Computed values

We ran DFT (PBEsol) on Cd5OTe4 [I-4m2] (pressurized to 1 GPa) and found that its hole mass (harmonic mean over directions) is 0.681 m_e.